Computed values

HSE gives Al on Ga's site next to a vacancy of Ga in wurtzite GaN (P63mc) (charge 0, spin 3/2, about Cs symmetry, nucleus: Ga with 4 N at 1.92 to 1.96 Å, 1.92 Å from the atom with the most spin, mean of 2 alike, the higher in isotropic coupling's size of 2 such) a ⁶⁹Ga quadrupole coupling constant of 8.14 MHz, an asymmetry parameter η of 0.71, a Voronoi spin population of the atom of -0.005 electrons, a s-projected spin magnetization within the atom's PAW sphere of -0.005 electrons, an atomic p spin population ρ$_p$ (PAW sphere) of -0.008 electrons and a d-projected spin magnetization within the atom's PAW sphere of 0.008 electrons.